First-principles data

crystal, symmetry, case, theory, remark, result
zinc-blende GaAs, F-43m, "Pt on Ga's site, charge 0, spin 3/2, about Td symmetry, nucleus: As with 1 Pt at 2.44 Å and 3 Ga at 2.45 to 2.46 Å, 2.44 Å from the atom with the most spin, mean of 4 alike", PBEsol on HSE06 geometries, the ground state is unsure; the isotropic part lacks core polarization; in a test radical the isotropic part was over 25% off the all-electron value, isotropic ⁷⁵As hyperfine coupling a 51.6 MHz; axial ⁷⁵As hyperfine coupling b (A∥ = a + 2b) 17.6 MHz
substitutional nitrogen impurity (N_O) in amorphous In-Ga-Zn-O of composition In:Ga:Zn = 5:1:3, -, at an O site with original bond lengths of 1.91 and 1.99 Å (Zn–O) and 2.25 Å (In–O), r2SCAN meta-GGA, "a learned potential made the glass; not checked against measurements, and a related check on crystals missed; the RPA puts such levels lower in energy; one site in one model", transition level below conduction band (+1/-1) 0.21 eV
"Si(100)-(2×1), with one F on each dimer atom", -, "etch step (*Ge)2(*GeF)SiF + F2(g) → (*Ge)(*GeF)SiF2 + *GeF (F2 breaking the Si-Ge back bond; Ge in place of three of the site's Si neighbours), 1.18 nm² cell", RPBE//r²SCAN+rVV10, not checked against measurements, reaction energy (from the separated reactants to the product) -5.56 eV
gaseous Y(OH)(OEt)2, -, name: diethoxo(hydroxo)yttrium, G0W0@ωB97X-D3(BJ)//ωB97X-D3(BJ), not checked against measurements, "binding energy of occupied level 1 (counted from the highest, with levels of like energy grouped) 9.7 eV; binding energy of occupied level 2 (counted from the highest, with levels of like energy grouped) 10.0 eV; binding energy of occupied level 3 (counted from the highest, with levels of like energy grouped) 10.9 eV; binding energy of occupied level 4 (counted from the highest, with levels of like energy grouped) 13.0 eV; binding energy of occupied level 5 (counted from the highest, with levels of like energy grouped) 13.7 eV; binding energy of occupied level 6 (counted from the highest, with levels of like energy grouped) 15.0 eV"
"the aqueous conversion of [VF2(OH)2(H2O)2]⁻ (distorted octahedral, triplet) to [VF2(OH)2(H2O)]⁻ (trigonal bipyramidal, triplet)", -, balanced by liquid water, ωB97M-V/SMD//B3LYP-D4 with no outer waters, not checked against measurements, standard Gibbs energy change at 25 °C -9.9 kJ/mol
glassy HfF4, -, "ligand transfer F* + HI → I* + HF, which hands I to a top Hf atom (originally bonded to 6 F), 1.39 nm² surface cell", HSE06-D3(BJ)//r²SCAN+rVV10, not checked against measurements; one site of one small amorphous model, "adsorption energy before reaction (negative if bound) -0.48 eV; reaction energy (from the separated reactants to the separated products) 0.15 eV; reaction energy (from the separated reactants to the adsorbed products, before desorption) -0.20 eV; desorption energy of the gaseous product 0.35 eV"
"hydroxylated Al2O3(0001) of the α phase, with 15.3 bridging OH groups per nm²", -, "reaction O-H* + P(NMe2)3 → O-P(NMe2)2* + HNMe2 (first ligand exchange), 1.37 nm² supercell", r²SCAN+rVV10, -, "Hirshfeld charge of the reacting H atom (at the transition state) 0.09 e; Hirshfeld charge of the reacting P atom (at the transition state) 0.37 e; Hirshfeld charge of the reacting N atom (at the transition state) -0.07 e; highest occupied level of the slab (after the step, with any gaseous product gone, relative to vacuum) -4.80 eV; lowest unoccupied level of the slab (after the step, with any gaseous product gone, relative to vacuum) -0.64 eV"
the reaction 2 NiCp(NO)(g) + 3 AlI3(g) + 21/2 H2(g) → Ni2Al3(s) + 2 CpH(g) + 2 NH3(g) + 2 H2O(g) + 9 HI(g), -, -, r²SCAN+rVV10//rev-vdW-DF2, "this method missed its lab check, putting depositions too far uphill", electronic reaction energy -1.89 eV; reaction free energy with each gas at 1 bar (200 °C) -1.25 eV; reaction free energy with each gas at 1 bar (300 °C) -1.29 eV; reaction free energy with each gas at 1 bar (400 °C) -1.31 eV
Si diffusion along the coincidence interface of Mo(110) with Ti-terminated TiN(111), -, "14:13 supercell match, relative rotation 0.8°, with the strain (0.2% and -2.7%) applied to TiN", r2SCAN meta-GGA, this method missed its lab check; an idealized interface; may depend on the cell's width, migration barrier of the Si interstitial or interstitialcy (along [-111]) 2.15 eV; migration barrier of the Si interstitial or interstitialcy (along [1-12]) 2.15 eV
clean Si-Co-Si trilayer-terminated CoSi2(111), -, "I atom (bonded to Si, and to Co of the surface) of intact adsorbed SiI4, surface coverage 0.91 nm⁻²", r²SCAN on r²SCAN+rVV10 geometries, "at best metastable, as a reacted form is lower", "Bader charge of I (ground state) -0.28 e; Bader charge of I (with the core hole, counting its charge) 0.04 e; adsorbate's gain of Bader electrons with the core hole (which overstates the charge transfer) 0.73"
Si3H8* dissociation into SiH3SiH2SiH2* and H* on Si-terminated NbSi2(10-12) with 16.9 preadsorbed Nb atoms per nm², -, surface cell area 1.53 nm², optB88-vdW//rev-vdW-DF2, "the same calculation in rev-vdW-DF2 missed its lab check on clean surfaces' barriers; the surface itself rearranges; the layer rearranges into a lower form than its reference; an adsorbed state may be short-lived; the layer is metastable; no saddle, as the path falls straight to the products; a reactant or product has no intact minimum; further bonds break past the saddle", energy of the proposed path's top above the separately adsorbed products 2.48 eV
SiBr4 precursor or reactant on an unpassivated monoclinic ZrO2(-111) surface, -, 0.75 intact molecules per nm², ωB97M-V//r²SCAN+rVV10, "not checked against measurements; at best metastable, as a reacted form is lower in r2SCAN+rVV10", adsorption energy (negative if bound) -0.99 eV
Zn2SnO4 (P4122) doped to 3.1×10²¹ cm⁻³ with Al on the Zn sublattice (12.5% of sites), -, "neutral dopant in a periodic supercell, site coordinated by 6 O, undoped r2SCAN lattice parameters, without SOC", r2SCAN meta-GGA, the same calculation in HSE06 missed its lab check, calculated change in the band gap (undoped host with as many electrons in jellium) -0.042 eV; rise of the absorption edge (undoped host with as many electrons in jellium) 1.892 eV; optical effective mass (undoped host with as many electrons in jellium) 0.585 m_e; unscreened plasma energy (undoped host with as many electrons in jellium) 2.70 eV
clean Au(111), -, "ordered monolayer of the phosphonic acid C10H6F17O3P (R-PO(OH)2 → RPO3* + H2, R = 1H,1H,2H,2H-perfluorodecyl), 3.43 molecules/nm², 1 per cell", optB88-vdW on rev-vdW-DF2 geometries, not checked against measurements; noisy by about 0.05 eV; without the herringbone reconstruction, work function of the uncoated surface 5.49 eV
"short-circuited Al/PbTiO3/Al heterostructure (tetragonal P4mm film, all layers (001)-oriented)", -, "16 cation planes thick, ending in TiO2 below and PbO above, fcc Al strained to fit the film, abrupt single-domain model, polarized away from the top interface, at the interface that the polarization points toward", r²SCAN+rVV10, not checked against measurements; an electrode reconstructed, distance from the film's outermost cations to the electrode's first plane 1.99 Å; buckling of the electrode's first plane 0.01 Å; Bader charge of the nearer half of the electrode 5.25 e/nm²; mean Bader charge of the film's outermost O -1.43 e; greatest height of the film's O beyond its outermost cations 0.02 Å
Nb3Al, "Pm-3n, cubic", "unsupported nanowire of diameter 0.59 nm with its axis along [100], made, 8 atoms/cell, cell formula Al2Nb6", RPBE on rescaled r²SCAN geometries, not checked against measurements, excess energy over the bulk crystal (0 K) 1.549 eV/atom; excess energy per nominal surface area (0 K) 2.04 J/m²
a 3-atom Bi cluster on monolayer 1T-SnS2, -, "lowest form found, unreacted with the surface", rev-vdW-DF2, the same calculation in r2SCAN+rVV10 missed its lab check; the intact adatom is only metastable, binding energy per atom against isolated adatoms (positive if bound) 0.85 eV; energy to detach one atom as an isolated adatom 1.59 eV
conversion of aqueous [Ce(H2PO4)(H2O)7]²⁺ to [Ce(H2PO4)2(H2O)6]⁺ by uptake of H2PO4⁻ and loss of H2O, -, "ligand, in any protonation state: phosphate", ωB97M-V/SMD//B3LYP-D4 with 12 explicit outer waters, this method missed its lab check; the method's mean absolute error on like measurements is 2.5 log units, log10 of the binding constant at 25 °C 4.3; standard Gibbs energy of reaction at 25 °C -24.7 kJ/mol
"a-Si:H (10% H, H12Si108 cell)", -, "reaction Si-H + CH3OH → Si-OCH3 + H2 of one molecule with one Si-H bond, one selected 1.5 Å bond with a low TS, the attacked Si bonded to H at 1.50 Å and to Si at 2.32, 2.36 and 2.37 Å, the leaving H bonded to 1 Si", PBE0-D3(BJ) on r²SCAN+rVV10 geometries, "barely checked against measurements; a learned potential made the glass; other bonds change too; probably about 0.2 eV too low, to judge by coupled cluster on molecules; includes the molecule's move from another atom, where it may react more easily", activation barrier (from the molecule's lowest state beside the bond) 1.69 eV
W segregant at the Al-terminated Ir(111)/α-Al2O3(0001) coincidence interface, -, "one solute per 0.77 nm² of interface, lattice-matched at 3:1 surface cells with a 30° twist, mismatch strain of -1.1% and -1.1% taken up by Al2O3", DFT (PBEsol), "not checked against measurements; an idealized interface, with no sites tried inside the Al2O3; the cell's two interfaces act on each other across the thin layer", segregation energy from a substitutional site in bulk Ir (negative if bound) (most stable site) -0.38 eV
CHCHCCHCH adsorbed on Al/Cu-terminated η2-CuAl(001) (axes b < c < a), -, -, optB88-vdW//rev-vdW-DF2, the same calculation in rev-vdW-DF2 missed its lab check, formation energy (against CH4(g) and H2(g)) 5.49 eV
clean Co(0001), -, "surface Co atom (bonded to 9 Co, and to C of the adsorbate; 0.1 Å above the adsorbate-free surface's top heavy atom; one of 5 alike) beside the adsorbed product of the step ZnEt* → Zn* + Et* (earlier: ZnEt2 dissociates at its bond to Et), surface coverage 1.19 nm⁻²", r²SCAN+rVV10, the product may have lower forms, shortest bond length Co-Co 2.43 Å; longest bond length Co-Co 2.51 Å; bond length Co-C (to the adsorbate) 2.20 Å
gaseous PtF, -, name: platinum monofluoride, G0W0@ωB97X-D3(BJ)//ωB97X-D3(BJ), not checked against measurements, "binding energy of occupied level 7 (counted from the highest, with levels of like energy grouped) 14.4 eV; binding energy of occupied level 8 (counted from the highest, with levels of like energy grouped) 14.8 eV; binding energy of occupied level 9 (counted from the highest, with levels of like energy grouped) 34.1 eV"
clean Rh(111), -, "recoil ejection of Rh from the surface, out-of-plane outward kick to the highest-lying Rh, surface bonds 9 Rh-Rh, 0.75 nm² cell, T 0 K", r²SCAN+rVV10 on r²SCAN geometries, the same calculation in r2SCAN missed its lab check on differences between elements' cohesive energies, frozen-atom removal energy (to take neutral Rh far away with every atom frozen) 7.29 eV
"polar orthorhombic (Pca21) HfO2 with Y on 12.5% of the cation sites and compensating vacancies on 3.12% of the O sites, with the dopants clustered on neighbouring sites", -, "stress-free, Hf28Y4O62 cell, uniform polarization reversal through the tetragonal structure", r²SCAN+rVV10, not checked against measurements, "switching barrier 32.4 meV per formula unit; energy of the reversed state relative to the start, with the dopants left in place 18.0 meV per formula unit"
"hydrogen-passivated (2×1) reconstruction of the germanium (001) surface, outside the reaction site", -, "reaction GeCl3* + H* → GeCl2* + HCl(g) (elimination from an adsorbed fragment; the group's Cl leaves with the other site's H) at neighbouring atoms of two dimers in one row (Ge-GeCl3 and Ge-H), 2.56 nm² surface cell", r²SCAN+rVV10, not checked against measurements, "reaction energy (to the separated products, at the best site found) 1.43 eV"
an extra Mo atom in amorphous As2Se3, -, "charge +1, mean over cells' lowest sites", r2SCAN meta-GGA, this method missed its lab check; a learned potential made the glass; the guest binds to a flaw of the glass in some cells, distance from Mo to its nearest atom 2.34 Å
SF6 adsorbed on a free monolayer of WS2, -, "coverage 0.72 per nm², intact", r²SCAN+rVV10, -, deformation energy of the surface 0.00 eV; deformation energy of the adsorbate 0.00 eV; interaction energy of the deformed adsorbate and surface -0.22 eV; nonlocal dispersion term of the adsorption energy -0.19 eV
rhombohedral YOF, R-3m, Sc on Y's site, HSE06 hybrid DFT, a charge may not be stable; the carriers may be the host's own, emission width at 300 K (hole capture at charge -1) 0.72 eV
wurtzite AlN, P63mc, "B on Al's site next to Si on Al's site, charge 0, spin 1/2, about C1 symmetry, nucleus: B with 3 N at 1.59 Å and 1 Al at 2.46 Å, part of the defect and with the most spin", PBEsol on HSE06 geometries, -, isotropic ¹¹B hyperfine coupling a 83.2 MHz; axial ¹¹B hyperfine coupling b (A∥ = a + 2b) 29.3 MHz; quadrupole coupling eQVzz/h of ¹¹B 0.30 MHz; net spin on the atom (in its Voronoi cell) 0.421 electrons
R3m InGaZnO4 with W substituted for 4% of the Zn atoms (4.9×10²⁰ cm⁻³), -, "layered host with Ga and Zn in separate planes, neutral periodic dopants, undoped r2SCAN lattice kept, Wyckoff site symmetry 3m, no SOC", r2SCAN meta-GGA, not checked against measurements, "dopant scattering potential for electrons (rms matrix element times cell volume, between states 0.50 Å⁻¹ apart and 0.80 eV from the band edge) 68 eV Å³"
"capacitor at V = 0 (film: wurtzite Al0.86B0.14N (0001), both electrodes: TaN (111) with N termination)", -, "8 cation layers thick, ordered alloy with zigzag minority-cation chains, rock-salt TaN strained to match the film, single domain", PBEsol with a finer k-mesh on r²SCAN+rVV10 geometries, the same calculation in r2SCAN+rVV10 missed its lab check; an electrode reconstructed; an interface reacted; includes any change in the interface's bonding, change in the electron barrier on polarization switching (pointing away from the electrode minus toward it) -0.60 eV